When a neutral Al vacancy (site 2 of 2) in ScGaAl2O6 [Cm] (30-atom cell, from the pure elements) is calculated with GGA-PBEsol (remark: doubtful: the run may have ended in a false, metastable or unconverged electronic or spin state), the defect formation enthalpy ΔH_f is 12.78 eV.
We ran LAK on a neutral In vacancy (site 2 of 3) in In3Al2P3As2 [Cm] (30-atom cell, from the pure elements) (remark: doubtful: it includes the strain energy of another functional's geometry) and found that its defect formation enthalpy ΔH_f is 3.21 eV.
We ran PBE+D3(BJ) on the neutral selenium self-interstitial (Seᵢ) in trigonal Sn₂Pt₂SSe₇ [#156] (vs. pure elements, 36 atoms/cell) and found that its defect formation enthalpy ΔH_f is 1.66 eV.
We ran GGA-PBEsol on the neutral gallium vacancy (V(Ga)) in D022 Mn₃Ga (Ga-rich limit, 32-atom supercell) and found that its defect formation enthalpy ΔH_f is 3.13 eV.
When the neutral aluminum vacancy (Vac(Al)) (site 1 of 2) in monoclinic Al₂TaVO₈ [#8] (vs. pure elements, 36 atoms/cell) is calculated with GGA-PBEsol, the defect formation enthalpy ΔH_f is 12.72 eV.
When a neutral interstitial hydrogen atom (Hᵢ) in hcp Re [#194] (vs. pure elements, 48 atoms/cell) is calculated with GGA-PBEsol (remark: doubtful), the defect formation enthalpy ΔH_f is -0.15 eV.
We ran DFT-LDA on a neutral arsenic-on-gallium antisite defect (As(Ga)) in GaAs (As-rich limit, 32-atom supercell) and found that its defect formation enthalpy ΔH_f is 1.49 eV.
We ran r²SCAN on the neutral cesium vacancy (V(Cs)) in tetragonal CsO₂ [#139] (biaxially strained by -2% in the (001) plane, supercell of 24 atoms, cesium-rich) and found that its defect formation enthalpy ΔH_f is 3.96 eV.
When a neutral hafnium-on-sulfur antisite defect (Hf(S)) in rhombohedral Hf₂CS [#166] (vs. pure elements, 28 atoms/cell) is calculated with DFT-LDA (remark: doubtful: it includes the strain energy of another functional's geometry), the defect formation enthalpy ΔH_f is 7.77 eV.
When the neutral oxygen vacancy (V(O)) (next to 2 Ge and 1 Sn) in orthorhombic Ge₂SnSiO₈ [#71] (vs. pure elements, 36 atoms/cell) is calculated with MACE-MPA-0 (machine-learned potential), the defect formation enthalpy ΔH_f is 3.91 eV.
When a neutral O interstitial in In2AlGaO6 [R3] (40-atom cell, from the pure elements) is calculated with r2SCAN+rVV10 (remark: doubtful: it includes the strain energy of another functional's geometry), the defect formation enthalpy ΔH_f is 2.15 eV.
We ran PET-OMat-S (machine-learned potential) on a neutral interstitial copper atom (Cuᵢ) in orthorhombic SiC [#44] (Si-rich limit, 30-atom supercell) and found that its defect formation enthalpy ΔH_f is 2.48 eV.